First-principles data

| compound | space group | system | functional | result |
|---|---|---|---|---|
| LaLuAl2O6 | No. 44 | -0.5% isotropic strain within the (100) plane | DFT (PBEsol) | E_strain 0.829 meV per atom; ⟨σ_∥⟩ (tension positive) -2.241 GPa |
| AgAuCuSn | No. 156 | -3% isotropic strain within the (0001) plane | DFT (PBEsol) | cell volume per atom 19 Å³/atom |
| ordered Mg0.5Cd0.5Cl2 | - | 2D form | DFT (PBEsol) | CBM depth below vacuum 3.6 eV |
| AgCuO | No. 67 | at 2.5 GPa | DFT (PBEsol) | cell volume per atom 14 Å³/atom |